| crystal | system | functional | remark | lower limit of log10 of the uptake rate on Cu(111) over that on SiO2 (150 °C) | lower limit of log10 of the uptake rate on Cu(111) over that on SiO2 (250 °C) | upper limit of log10 of the uptake rate on Cu(111) over that on SiO2 (150 °C) | upper limit of log10 of the uptake rate on Cu(111) over that on SiO2 (250 °C) |
|---|---|---|---|---|---|---|---|
| bare copper(111) versus amorphous SiO2, OH coverage 4.1 nm⁻² | initial uptake of pentakis(dimethylamido)tantalum after the inhibitor butanethiol (100 Pa; a full layer wherever it stays), precursor partial pressure 10 Pa | transition-state theory on rev-vdW-DF2//r2SCAN+rVV10 (no better than guessing on published processes) | this method missed its lab check on sticking probabilities; first steps on ideal surfaces, not a film's selectivity; one patch of a glass that a learned potential made; the limits are for a further step that takes 1 s or no time; the slab has a lower form; this approach missed its lab check on selectivity; uptake on Cu(111) is rough | -44.9 | -39.9 | -35.0 | -29.4 |